DFT results

At the DFT (r2SCAN) level, SrMnRhGe₂ (1 0 1) in I4̄m2 (Mn termination above Ge, Ge, Rh, Sr, Mn, Ge, Ge, Rh and Sr) shows a work function of 4.19 eV.